Computed values

* HfTiO<sub>4</sub> in I4<sub>1</sub>md, +2.4% uniaxial strain along [001]: HSE06+BSE binding energy E<sub>b</sub> of the lowest-energy direct exciton 0.572 eV, lowest dipole-allowed exciton energy 3.503 eV, refractive index at 589 nm including excitonic effects 2.404 [experiment: HfTiO4 (orthorhombic, Pbcn): refractive index 2.2 (film, at 550 nm, annealed, XPS Hf:Ti 0.38:0.62)]
* In2Ga2PAs3 in R3m, at 4 GPa: HSEsol theoretical lowest direct bandgap 0.752 eV
* CrCo<sub>5</sub> in P4/mmm: PBEsol (remark: without LO-TO splitting) ω<sub>max</sub>(Γ) 270 cm^-1
* La<sub>3</sub>YSc<sub>4</sub>S<sub>12</sub> in Pm: MS0 formation energy per atom -2.28 eV per atom
* scheelite-type ScVO<sub>4</sub>, +0.75% biaxial strain in the (001) plane: WC strain energy per atom 1.199 meV per atom, average in-plane stress (tensile positive) 2.466 GPa
* LaIBr<sub>2</sub> in Cmc2<sub>1</sub>, -1% uniaxial strain along [100]: rVV10 lowest ω<sub>opt</sub>(Γ) (< 0 if imaginary) 46.92 cm^-1
* Rb<sub>2</sub>NaRhI<sub>4</sub>Br<sub>2</sub> in C2/m, at 1 GPa: rev-vdW-DF2 theoretical lowest direct bandgap 1.234 eV
* Y2OH4 in R-3m: PBEsol hole effective mass (harmonic mean over directions) 0.073 m_e, isotropic shear modulus μ (Hill approximation) 67.34 GPa, E<sub>Hill</sub> 168.1 GPa, c<sub>11</sub> 231.8 GPa, c<sub>12</sub> 83.86 GPa
* Nb4CuGa in I422: PBEsol volume per atom 16.2 Å³/atom
* Cd2Mg2SSe3 in P3m1: PET-OMAD-S (machine-learned potential) (remark: without LO-TO splitting) ω<sub>max</sub>(Γ) 343 cm^-1
* PtCuAl in Imm2: PBEsol room-temperature resistivity 6.9 μΩ cm
* RhAl<sub>3</sub> in Pm-3n: PBEsol isotropic Poisson ratio (VRH) 0.234, longitudinal wave velocity of the polycrystalline aggregate 7.164 km s⁻¹, speed of sound (shear waves, polycrystal) 4.222 km s⁻¹, θ<sub>D</sub> from the mean sound velocity 571.9 K
* Mg<sub>6</sub>GaSn in P4/mmm: HSE03 theoretical energy band gap 0.00 eV
* Li<sub>2</sub>SrSnTe<sub>2</sub>Se<sub>2</sub> in Fmm2: r2SCAN+D3(BJ)-ATM (remark: doubtful: it includes the strain energy of another functional's geometry) Li<sub>2</sub>SrSnSe<sub>4</sub>–Li<sub>2</sub>SrSnTe<sub>4</sub> mixing energy (I-42m endmembers as reference) 15.84 meV per atom
* VS<sub>2</sub> in R-3m, on the lattice of NbS2: HSE06 magnetization M 0.33 μ_B/atom
* Ti<sub>4</sub>V<sub>2</sub>CN in P-3m1: MACE-MPA-0 (machine-learned potential) volume per atom 13.1 Å³/atom
* Al2NP in Pmn21: r²SCAN volume per atom 14.7 Å³/atom
* In<sub>2</sub>Ga<sub>2</sub>AsBi<sub>3</sub> in Pmm2: PET-OMat-S (machine-learned potential) (remark: metallic, and in good metals electrons carry most of the heat; the lattice part leaves out scattering by electrons, so may be too high) lowest ω<sub>opt</sub>(Γ) (< 0 if imaginary) 20.95 cm^-1, mean κ<sub>lat</sub> (T = 300 K) 2.866 W m-1 K-1, isotopically pure lattice thermal conductivity κ<sub>pure</sub> at 300 K, averaged over x, y and z 2.870 W m-1 K-1
* SnPt<sub>2</sub>S<sub>4</sub>Se<sub>2</sub> in P3m1, -1.5% uniaxial strain along [1-100]: r2SCAN+D3(BJ) theoretical energy band gap 0.69 eV
* HfPt<sub>3</sub>S<sub>8</sub> in P-3m1, +3% biaxial strain in the (0001) plane: r2SCAN+D3(BJ) a-axis length 3.673 Å, c-axis lattice parameter 20.38 Å, density ρ 7.116 g cm⁻³, average nearest-neighbor distance 2.449 Å, min. Pt–1NN distance 2.414 Å, maximum distance from Pt to its first-shell neighbors 2.419 Å
* AuAlSe<sub>2</sub>O<sub>8</sub> in C2/m: r²SCAN lowest ω<sub>opt</sub>(Γ) (< 0 if imaginary) -76.35 cm^-1, mean electronic dielectric constant ε<sub>∞</sub> 3.011, long-wavelength refractive index n<sub>∞</sub> averaged over polarisation directions 1.735
* In<sub>2</sub>GaP<sub>2</sub>Sb in I-4m2: PET-OMat-S (machine-learned potential) isotropic shear modulus μ (Hill approximation) 24.45 GPa, E<sub>Hill</sub> 63.39 GPa, c<sub>11</sub> 85.47 GPa, c<sub>12</sub> 29.06 GPa, c<sub>13</sub> 40.43 GPa, c<sub>33</sub> 76.40 GPa
* Ta2VMo in Fm-3m: BLYP theoretical energy band gap 0.00 eV
* In<sub>2</sub>Al<sub>5</sub>As<sub>4</sub>Bi<sub>3</sub> in R3m, +1.6% uniaxial strain along [1-100]: PBEsol volume per atom 28.2 Å³/atom